Within r2SCAN meta-GGA, N on O's site in amorphous InGaZnO4 (cooled at 270 K/ps) (at an O site originally bonded to Ga at 1.90 Å, Ga at 2.04 Å, In at 2.12 Å, In at 2.30 Å) (remark: a learned potential made the glass; not checked against measurements, and a related check on crystals missed; a single hole may be bound too weakly; one site in one model) is found to have an effective two-electron correlation energy (U_eff) of -0.41 eV. (001)-oriented polar orthorhombic Hf$_{0.5}$Zr$_{0.5}$O$_{2}$ (space group Pca2_1) between short-circuited (111)-oriented rhodium electrodes (8-cation-layer film, cation-ordered, fcc Rh electrodes strained to the film's lattice, monodomain, sharp interfaces, polarization referenced to the cubic fluorite phase) was studied in PBEsol on r2SCAN+rVV10 geometries (remark: the same calculation in HSE06 missed its lab check; the electrode is strained by up to 5.4%), where its electron Schottky barrier height with polarization pointing away from the interface equals 2.05 eV, its electron Schottky barrier height with polarization pointing toward the interface equals 2.28 eV, its hole barrier Φ$_{h}$ at the interface with negative bound polarization charge equals 2.00 eV and its depth of the valence-band maximum below the electrode Fermi level (P toward the interface) equals 1.77 eV.